Simulation summary

formula & space group & case & theory & cell volume per atom [Å³/atom] \\
\hline
InCu3O2 & P2 & +1.2% biaxial strain in the (001) plane & PET-MAD-S 1.6 (machine-learned potential) & 15.3 \\